MgPd2Ga2Sn (R3m) by LDA → magnetic moment 0.0 μ_B/atom
B1 lutetium monosulfide by r²SCAN → magnetic moment 0.0 μ_B/atom
tetragonal LuZrPd2 (P4/mmm, No. 123) by r²SCAN → magnetic moment 0.0 μ_B/atom
tetragonal Ba2FeO4 (I4/mmm, No. 139) by r2SCAN+U (remark: the magnetic order is undecided) → magnetic moment 0.6 μ_B/atom
tetragonal Sr3Y2Pd5 (P4/mmm, No. 123) by LDA → magnetic moment 0.0 μ_B/atom
tetragonal TmNi2Ge2 (I4/mmm, No. 139) by r²SCAN (remark: 4f moments left out) → magnetic moment 0.0 μ_B/atom
hexagonal CaAuPb (P-6m2, No. 187) by r²SCAN → magnetic moment 0.0 μ_B/atom
ThU3Al8 (R3m) by r²SCAN → magnetic moment 0.3 μ_B/atom
monoclinic Mg4AsCl5 (C2/m, No. 12) by r2SCAN+rVV10 → magnetic moment 0.0 μ_B/atom
SrBr2 (Pbca) by r2SCAN+rVV10 → magnetic moment 0.0 μ_B/atom
orthorhombic lithium oxide bromide (Cmcm, No. 63) by r²SCAN → magnetic moment 0.0 μ_B/atom
hexagonal CsC6 (P6_3/mmc, No. 194) by r2SCAN+rVV10 → magnetic moment 0.0 μ_B/atom
BaPbTi2O6 (R3m) by r²SCAN → magnetic moment 0.0 μ_B/atom
ThUGa3Al3 (P-6m2) by r²SCAN → magnetic moment 0.0 μ_B/atom
orthorhombic RhSn (Pnma, No. 62) by PBEsol → magnetic moment 0.0 μ_B/atom
orthorhombic Ca3SbAs (Pnma, No. 62) by r²SCAN → magnetic moment 0.0 μ_B/atom